{"compound": "Al2CaTe4", "space_group": "Cccm, No. 66", "system": "Bi_Te (site 2 of 2), 1 in every 16 substituted", "method": "r²SCAN", "net spin magnetisation per cell [μ_B]": 1, "maximum atom-resolved spin moment [μ_B]": 0.292}
{"compound": "PtIr(100) surface", "space_group": "P4/nmm, No. 129", "system": "8.2 Å thick layer", "method": "GGA-PBEsol", "density of states within about 0.2 eV of the Fermi energy [states/eV per atom]": 1.492}
{"compound": "PtIrCaSi2(100) surface", "space_group": "P4/nmm, No. 129", "system": "6.1 Å thick layer", "method": "optB86b-vdW", "remark": "doubtful: it includes the strain energy of another functional's geometry", "surface energy σ [J/m2]": 1.69}
{"compound": "BaGeOsO6", "space_group": "P312", "system": "(11-20) surface, 7.7 Å film", "method": "GGA-PBEsol", "EA [eV]": 5.04}
{"compound": "BaCoF6", "space_group": "R-3m", "system": "(11-20) surface, 7.3 Å film", "method": "MACE-MPA-0 (machine-learned potential)", "surface energy σ [J/m2]": 0.17}
{"compound": "AsNbO4", "space_group": "P-1", "system": "neutral Nb interstitial, 36-atom cell", "method": "HSE06+D3(BJ)", "calculated energy gap between occupied and unoccupied states [eV]": 1.724, "net spin magnetisation per cell [μ_B]": 1, "maximum atom-resolved spin moment [μ_B]": 0.571}
{"compound": "Rh8W3Mo", "space_group": "Cm, No. 8", "method": "WC", "density of states within about 0.4 eV of the Fermi energy [states/eV per atom]": 0.744}
{"compound": "Ga3FeMg2", "space_group": "Cmcm, No. 63", "method": "GGA-PBEsol", "incompressibility [GPa]": 84}
{"compound": "Co5Fe3(11-20) surface", "space_group": "P3m1, No. 156", "system": "4.9 Å thick layer", "method": "GGA-PBEsol", "surface energy σ [J/m2]": 2.87}
{"compound": "Fr2ThI6", "space_group": "P-3m1", "system": "(10-10) surface, 14.5 Å film", "method": "r²SCAN", "E_vac − E_VBM [eV]": 5.83}
{"compound": "SrPtZn", "space_group": "P-62m", "system": "(10-10) surface, 12.5 Å film", "method": "r2SCAN+SOC", "electron work function [eV]": 2.27}
{"compound": "SnMg2Ge3O6", "space_group": "Cm, No. 8", "method": "HSE", "remark": "doubtful: it includes the strain energy of another functional's geometry", "excess enthalpy over a mechanical mixture of C2/m MgSn2O3 and C2/m MgGe2O3 [meV per atom]": 15.50}